compound  space group  case  method  remark  surface energy [J/m^2]
Co2Cu  #164  (10-10) face, d_slab = 10.7 Å  DFT-PBE  doubtful: it includes the strain energy of another functional's geometry  2.6